Simulation summary

compound, space group, method, result
NaGeO(AsO4), C2/c, r²SCAN, mean electron effective mass 0.38 m_e
TcIr, P-6m2, r²SCAN, nearest neighbours (Tc–Ir) 2.69 Å